Calculated properties

Compound & Space group & System & Functional & Remark & Result \\
\hline
HCOO adsorbate on the Rh(111) slab with a pre-existing adlayer of 1.3 Cp rings/nm² & - & simulation cell of 1.57 nm² in the surface plane & RPBE//rev-vdW-DF2 & the same calculation in rev-vdW-DF2 missed its lab check on clean surfaces; the clean surface's cell may differ in width & change in adsorbate binding energy from the clean surface (positive = weakened, negative = strengthened) -0.02 eV \\
amorphous Ga2O3 & - & O atom (bonded to 3 Ga; 3.96 Å from the defect) at an O vacancy holding one H (charge +1; as H on metal; the missing O was bonded to 3 Ga; nearest metals Ga at 2.0 Å, Ga at 2.0 Å, Ga at 2.2 Å, Ga at 3.1 Å and Ga at 3.3 Å) & r²SCAN & not checked against measurements; a learned potential made the glass; without the cell's charged background, about 0.2 eV higher per unit of positive charge; with the core hole its sign may differ & O 1s binding energy shift without final-state effects, relative to the O average in the defect-free film 0.29 eV; O 1s BE shift (initial state only, same atom, defective minus pristine) 0.10 eV \\
thermal ALD of molybdenum films on Mo(111) from MoF6, with Si2H6 as the second reactant & - & doses: 10 Pa for 2 s then 100 Pa for 10 s, with 5 s purges & a mean-field microkinetic model on optB88-vdW//rev-vdW-DF2 (worse than guessing on published processes) & this model missed its lab check; some by-products' volatility is assumed; saturation is unsure, as dense layers rebuild the surface; self-limited growth & net growth per cycle of molybdenum at a deposition temperature of 300 °C 1.1 atoms/nm²; net growth per cycle of molybdenum at a deposition temperature of 400 °C 4.6 atoms/nm² \\
amorphous oxide with a metal composition of In:Ga:Zn = 2:1:3 & - & O atom (bonded to 2 In, 1 Ga and 1 Zn at 1.88 to 2.23 Å), quenched structure 5, no defects & r2SCAN with semicore states & such values missed their lab check; a learned potential made the glass & electric quadrupole coupling constant C_Q of the O-17 nucleus -1.81 MHz \\
amorphous In-Ga mixed oxide with a molar In-to-Ga ratio of 2:1 & - & In atom (neighbours O at 1.99, 2.04, 2.08 and 2.14 Å; nearest metal Ga at 3.19 Å; 2.4 Å from the defect) at an O vacancy (charge +2; the missing O was bonded to 2 In and 1 Ga; nearest metals Ga at 2.1 Å, In at 2.3 Å, In at 2.4 Å, In at 3.4 Å and In at 3.6 Å) & LAK on r2SCAN geometries & such values missed their lab check, which had only other elements; a learned potential made the glass & ¹¹⁵In C_Q 331 MHz; ηQ 0.72 \\
interstitial H in amorphous In-Ga-Sn oxide (In:Ga:Sn = 4:1:1) & - & mean over samples & DD-PBE0 + transition-state theory with r2SCAN prefactors & a learned potential made the glass; the activation energy is too high, to judge by measurements on In-Ga-Zn oxides & Ea from an Arrhenius fit of the defect diffusivity over 100–400 °C, charge state +1 1.36 eV \\
hydroxylated m-HfO2(001) at a bridging OH coverage of 7.6 nm⁻² & - & O atom (in MoO2; bonded to Mo, and to Hf of the surface) of the adsorbed product of the step O-H* + O-MoO2Cl* → (O)2MoO2* + HCl (earlier: MoO2Cl2 binds at O-H and loses Cl as HCl), adsorbed at a surface density of 0.95 × 10¹⁴ per cm² & HSE06 ΔSCF on r2SCAN+rVV10 geometries & not checked against measurements; the product may have lower forms & EB(O 1s) − EB(O 1s, O bonded to Mo in MoO2Cl2 gas) -2.77 eV \\
polar Pca2₁ phase of HfO2 with 3.12 cat.% La and H on 1.56% of anion sites & - & unstressed, a single quasi-random Hf31LaO63H supercell, uniform P reversal in which polar and spacer layers trade places & LDA & not checked against measurements; another path to the same state is lower & ΔEsw (switching barrier) 132.6 meV per formula unit \\
clean GaN(10-10) & - & etch step PF3(g) → F (on 1 Ga) + PF2 (on 1 Ga and 1 N), with the surface's Ga-N formed, and Ga-N parted (PF3 breaking its P-F bond), periodic slab with a lateral area of 0.99 nm² & rev-vdW-DF2//r2SCAN+rVV10 & not checked against measurements & reaction energy ΔEr (product relative to isolated reactants) -1.75 eV \\
gaseous Al(CF3)2 & - & name: bis(trifluoromethyl)aluminium & binary-encounter-Bethe (BEB) theory on G0W0 levels//ωB97X-D3(BJ) & this method missed its lab check & peak total electron-impact ionisation cross-section 12.8 Å² \\
amorphous oxide with a metal composition of In:Ga:Zn = 5:1:3 & - & O atom (bonded to 3 In; 3.99 Å from the defect) at interstitial H (charge -1; as H on metal; nearest metals Zn at 1.7 Å, In at 1.9 Å, Zn at 2.6 Å, In at 3.2 Å and In at 3.3 Å) & HSE06 on r2SCAN geometries & such values missed their lab check; a learned potential made the glass; usually not the lowest form at this charge; includes a lasting rearrangement of the glass & electric quadrupole coupling constant C_Q of the O-17 nucleus 4.30 MHz \\
Zn-segregated Mo(110)/Ru(0001) coincidence interface & - & 1 solute per 1.05 nm², 15:16 surface unit cell match, twist angle 24.7°, Ru strain 3% and 0.9% & PBEsol & the same calculation in r2SCAN missed its lab check; an idealized interface, with no sites tried inside the Ru & free-surface minus interface segregation energy per solute atom (Rice-Wang, negative = embrittling), with the solute on the Mo fracture surface -0.55 eV \\
hydroxylated α-Al2O3(0001), with 5.1 terminal OH and 5.1 bridging OH per nm² & - & band of the antisymmetric Al-O stretch of OH bonded to three Al (mixed with the bend of OH bonded to Al; motion of the slab's own bonds; 9 modes per cell), 1.4 nm² cell & PBEsol & such values missed their lab check in r2SCAN+rVV10 & harmonic freq. (intensity-weighted avg.) 614 1/cm \\
gaseous HfCl3(dmp) & - & name: trichloro(3-dimethylaminopropyl)hafnium & G0W0@ωB97X-D3(BJ)//ωB97X-D3(BJ) & not checked against measurements & vertical ionization energy from occupied level 13 (counted from the HOMO, degenerate levels as one) 14.2 eV; vertical ionization energy from occupied level 14 (counted from the HOMO, degenerate levels as one) 15.0 eV; vertical ionization energy from occupied level 15 (counted from the HOMO, degenerate levels as one) 15.8 eV; vertical ionization energy from occupied level 16 (counted from the HOMO, degenerate levels as one) 16.4 eV; vertical ionization energy from occupied level 17 (counted from the HOMO, degenerate levels as one) 17.4 eV; vertical ionization energy from occupied level 18 (counted from the HOMO, degenerate levels as one) 19.4 eV \\
single Co adatom on θ-TaN(0001) carrying a complete NH layer on the next N sites & - & - & rev-vdW-DF2 & an idealized termination & d_min(adatom–N) at the saddle point of the lowest-energy hopping path 1.91 Å; vertical distance above the clean surface's outermost atom at the saddle of the minimum-barrier hop 0.17 Å; Bader charge at the saddle point of the lowest-barrier hop 0.57 e; adatom local spin magnetic moment, magnitude, by Hirshfeld analysis at the saddle of the minimum-barrier hop 1.90 μ_B \\
IrO(chd) adsorbed on Ir(100) & - & chd: 1,3-cyclohexadiene & RPBE//rev-vdW-DF2 & the same calculation in rev-vdW-DF2 missed its lab check & formation energy relative to Ir(s), CH4(g), H2O(g) and H2(g) 7.41 eV \\
amorphous oxide with a metal composition of In:Ga:Zn = 1:1:4 & - & In atom (neighbours O at 2.11, 2.12, 2.14, 2.18 and 2.24 Å; nearest metal Zn at 3.13 Å; 2.67 Å from the defect) at interstitial H (charge +1; as a hydroxyl; nearest metals Zn at 2.4 Å, Zn at 2.4 Å, Zn at 2.4 Å, Zn at 2.6 Å and In at 2.7 Å) & r2SCAN ΔSCF & not checked against measurements; a learned potential made the glass; includes a lasting rearrangement of the glass; without the cell's charged background, about 0.2 eV higher per unit of positive charge & In 3d core-level binding energy shift relative to the In average in the defect-free film 0.26 eV \\
amorphous In-Ga mixed oxide with a molar In-to-Ga ratio of 1:2 & - & Ga atom (bonded to 4 O at 1.84 to 1.92 Å), quenched structure 3, no defects & r2SCAN with semicore states & such values missed their lab check; a learned potential made the glass & C_Q(⁷¹Ga) -16.1 MHz \\
the reaction Sc(CH3NCH2)(N(CH3)2)2* → Sc(N(CH3)2)2* + CH3NCH2* on Sc/Si-terminated ScSi(010) (axes c < a < b) & - & - & harmonic transition-state theory on r2SCAN+rVV10//rev-vdW-DF2 & the same calculation in rev-vdW-DF2 missed its lab check on barriers; further bonds break past the saddle & decadic logarithm of the forward rate coefficient in s⁻¹ at 200 °C -5.8; decadic logarithm of the forward rate coefficient in s⁻¹ at 300 °C -2.3; decadic logarithm of the forward rate coefficient in s⁻¹ at 400 °C 0.1; log10 of the site-normalized backward rate constant in s⁻¹ at unit coverages, 300 °C 11.6 \\
interstitial H near the interface of amorphous HfO2 on amorphous In2O3 & - & 0.6 Å into the amorphous In2O3 from interface 1, bonded to 1 O at charge +1, bonded to 2 Hf + 1 In at charge -1, Fermi level at the VBM of amorphous In2O3, against H2 molecules & HISS & one site in one model; not checked against measurements & ΔHf (q = 0) 2.53 eV; ΔHf (q = -1) 3.84 eV \\
prereaction complex for the ligand exchange SiH3N(CH3)2(g) + BBr3(g) → SiH2BrN(CH3)2(g) + BHBr2(g) & - & singlet state & ωB97X-D3(BJ) & - & interatomic distance R(Si-H) for the bond cleaved during the reaction 1.47 Å; Mayer bond order of the reaction's scissile Si–H bond 0.97; interatomic distance R(B-Br) for the bond cleaved during the reaction 2.01 Å; Mayer bond order of the reaction's scissile B–Br bond 1.10; Si-Br bond distance (bond that forms during the reaction) 3.17 Å; Mayer bond order for the silicon–bromine bond established in the course of the reaction 0.09 \\
GeAsSe & Pnna, orthorhombic & B_i defect & HSE06 & a lower state may be missing; a charge may not be stable; this method missed its lab check & (0/−) acceptor level above the valence band 1.43 eV; (0/−) acceptor level below the conduction band 0.86 eV; (−/3−) transition level above the valence band 2.01 eV; (−/3−) transition level below the conduction band 0.28 eV \\
α-cristobalite SiO2(101) surface with 4.9 single silanol groups per nm² & - & C atom (in a molecule with no bond to the surface; bonded to 3 H and N; one of 8 alike) of intact adsorbed Mo(NMe2)4, adsorbed at a surface density of 0.61 × 10¹⁴ per cm² & r2SCAN ΔSCF on r2SCAN+rVV10 geometries & its lab check passed, but had no case like this & EB(C 1s) (adsorbate-free surface E_vac = 0, calibrated to one experimental line) 290.66 eV \\
(110) surface of aluminum, initially bare, with 1.1 oxygen atoms added per square nanometer & - & recoil ejection of AlO from the surface, kick along the outward normal to the group AlO as a whole with ligands that it shared with its neighbours, which has 6 Al-Al and 2 O-Al bonds to the surface and whose Al lies 0.43 Å below the highest atom, 0.90 nm² cell at 0 K & RPBE on r2SCAN geometries & the same calculation in r2SCAN missed its lab check on differences between elements' cohesive energies & frozen-fragment dissociation energy for loss of neutral AlO 4.81 eV \\